{"formula": "1T-PtSSe", "case": "sheet, number of layers: 2", "xc": "PBE+D3(BJ)", "remark": "doubtful", "electron affinity [eV]": 5.3}
{"formula": "Ti2N2O", "sg": "Cmc21", "case": "(110) surface, 5.1 Å film", "xc": "PBE", "electron affinity [eV]": 2.6}
{"formula": "In3AlN4 (indium aluminum nitride)", "sg": "P3m1", "case": "(11-20) surface plane, 3.4 Å thick layer", "xc": "PBEsol", "electron affinity [eV]": 4.3}
{"formula": "InAl2N3", "sg": "P3m1", "case": "(11-20) surface, 6.5 Å film", "xc": "HSE06@PBE", "electron affinity [eV]": 3.9}
{"formula": "stishovite (SiO2)", "sg": "P42/mnm", "case": "(001) surface, 4.0 Å film", "xc": "r²SCAN+D3(BJ)", "electron affinity [eV]": 4.4, "measured": "SiO2 (amorphous): electron affinity = 0.9 eV (300 K, approximate)"}
{"formula": "ScGaO3", "sg": "R3c", "case": "(11-20) surface, 10.3 Å film", "xc": "HSE06", "electron affinity [eV]": 3.1}
{"formula": "Na2PtH6 (sodium platinum hydride)", "sg": "Fm-3m", "case": "(110) surface plane, 10.2 Å thick layer", "xc": "TPSS", "electron affinity [eV]": 2.4}
{"formula": "CuP2", "sg": "P21/c", "case": "(110) surface, 3.5 Å film", "xc": "PBEsol", "electron affinity [eV]": 4.5}
{"formula": "GeSb2Te4", "case": "sheet", "xc": "HSE06@PBE", "remark": "doubtful", "electron affinity [eV]": 3.9}
{"formula": "NbMoReS6 (niobium molybdenum rhenium sulfide)", "case": "sheet", "xc": "r2SCAN", "electron affinity [eV]": 4.7}
{"formula": "GeSiN2O", "sg": "Cm", "case": "(010) surface, 4.5 Å film", "xc": "r²SCAN+rVV10", "electron affinity [eV]": 5.3}
{"formula": "body-centered tetragonal ZnO", "case": "(100) surface plane, 5.5 Å thick layer", "xc": "WC", "electron affinity [eV]": 3.5, "measured": "ZnO (wurtzite, P63mc): electron affinity = 4.35 eV"}
{"formula": "Ga2AlNP2", "case": "(010) film, approximately 7 Å thick, indexed in the ordered unit cell, with Sb on the outermost P sites", "xc": "SCAN", "electron affinity [eV]": 3.6}
{"formula": "Ge4SSeTe2", "sg": "Cm", "case": "(010) surface plane, 6.0 Å thick layer", "xc": "HSE06@PBE", "electron affinity [eV]": 4.0}
{"formula": "BiSbTe3", "case": "neutral Bi-on-Sb antisite in a sheet, 20-atom cell", "xc": "r²SCAN+rVV10", "electron affinity [eV]": 4.2}
{"formula": "GeTe", "sg": "Ibam", "case": "sheet, 1 monolayer", "xc": "LDA", "electron affinity [eV]": 4.8, "measured": "GeTe (R3m): electron affinity = 4.2 eV (2e+20 carriers per cm³, from Al-Al2O3-GeTe junction, tunnelling)"}